Calculated properties

CrSeI (space group P2₁/m), freestanding sheet, 2-layer by DFT-LDA => largest local magnetic moment (spin contribution) 3.402 μB
Bi₂InS₄Cl (space group C2/m), (010) surface plane, d_slab = 7.8 Å by r2SCAN meta-GGA => E_vac − E_CBM 3.9 eV